Computed values

Formula & Symmetry & System & Theory & Substitution energy [eV] \\
\hline
Pb8SSe6Te & #65 & Cl-on-Se substitution (site 2 of 2), 1 in 12 & r2SCAN+rVV10 & -0.23 \\